| formula | symmetry | system | functional | result |
|---|---|---|---|---|
| Zn₂HgAsI₃ | Pm, #6 | +1.6% biaxial strain parallel to (010) | HSE06 | longest Hg bond length in the first coordination shell 2.510 angstrom; lattice strain perpendicular to the (010) planes -0.452 % |
| HgZn3S4 | Cm | at 0.5 GPa | HSE06 | longest Hg bond length in the first coordination shell 2.520 angstrom; (V − V0)/V0 -0.703 % |
| CuHg₂InTe₄ | Cm, #8 | +3.6% biaxial strain parallel to (010) | r2SCAN | longest Hg bond length in the first coordination shell 2.932 angstrom; lattice strain perpendicular to the (010) planes -2.766 % |
| Mn₃HgTe₄ | P1, #1 | - | r2SCAN | longest Hg bond length in the first coordination shell 2.845 angstrom |
| Zn3HgW2O8 | P1 | +2.4% uniaxial strain along [001] | r2SCAN | longest Hg bond length in the first coordination shell 2.430 angstrom; mean transverse strain ε_trans -0.568 % |
| HgSnSe | Cmme, #67 | +2% biaxial strain parallel to (001) | r²SCAN+rVV10 | longest Hg bond length in the first coordination shell 3.500 angstrom; lattice strain perpendicular to the (001) planes -0.546 % |
| BeHgS2 | Cm | -0.75% biaxial strain in the (001) plane | r2SCAN | longest Hg bond length in the first coordination shell 2.573 angstrom; lattice strain perpendicular to the (001) planes 0.636 % |
| ordered Cd₀.₂₅Hg₀.₂₅Zn₀.₅S | Cm, #8 | at a pressure of 6 GPa | HSE06 | longest Hg bond length in the first coordination shell 2.494 angstrom; (V − V0)/V0 -7.442 % |
| HgGaAlS₃Se | P1, #1 | -3% biaxial strain parallel to (010) | r2SCAN | longest Hg bond length in the first coordination shell 2.634 angstrom; lattice strain perpendicular to the (010) planes 2.698 % |
| Cd2HgSe3 | Cc | -1.5% biaxial strain in the (001) plane | r2SCAN | longest Hg bond length in the first coordination shell 2.667 angstrom; lattice strain perpendicular to the (001) planes 1.367 % |
| ordered Hg₀.₅Mg₀.₅Se | Pmc2₁, #26 | +3.6% biaxial strain parallel to (001) | HSE06 | longest Hg bond length in the first coordination shell 2.717 angstrom; lattice strain perpendicular to the (001) planes -2.930 % |
| ordered Cs₀.₅Rb₀.₅TlHgS₂ | P2, #3 | +0.5% biaxial strain parallel to (001) | r2SCAN | longest Hg bond length in the first coordination shell 2.342 angstrom |
| Pt₃Au₆ZnHg₂ | Cmm2, #35 | -1% biaxial strain parallel to (100) | r2SCAN | longest Hg bond length in the first coordination shell 3.009 angstrom; lattice strain perpendicular to the (100) planes 1.485 % |
| ordered Hg₀.₈Cd₀.₂Se₀.₄Te₀.₆ | Imm2, #44 | -1% biaxial strain parallel to (010) | r2SCAN | longest Hg bond length in the first coordination shell 2.827 angstrom; lattice strain perpendicular to the (010) planes 0.976 % |
| MgHg2Te3 | Imm2 | at 6 GPa | HSE06 | longest Hg bond length in the first coordination shell 2.746 angstrom; (V − V0)/V0 -11.04 % |
| MgCd2HgTe4 | Pm | at 6 GPa | HSE06 | longest Hg bond length in the first coordination shell 2.811 angstrom; (V − V0)/V0 -11.85 % |